First-principles data

## Ti$_{2}$Nb$_{2}$C$_{3}$As in P6$_{3}$/mmc, rich: C
GGA-PBEsol results
surface energy of the lowest termination of the easiest face at the C-rich limit: 0.85 J/m²
work function of the lowest termination of the easiest face at the C-rich limit: 5.16 eV

## Ta5B2C4 in Immm
r2SCAN meta-GGA results
surface energy of the lowest termination of the easiest face at the C-rich limit: 1.20 J/m²

## W3PtC2 in P-6m2, rich: C
r2SCAN meta-GGA results
surface energy of the lowest termination of the easiest face at the C-rich limit: 2.06 J/m²
work function of the lowest termination of the easiest face at the C-rich limit: 4.93 eV

## IrTa3W2CN3 in Pmm2, rich: C
GGA-PBEsol results
surface energy of the lowest termination of the easiest face at the C-rich limit: 2.72 J/m²
work function of the lowest termination of the easiest face at the C-rich limit: 4.79 eV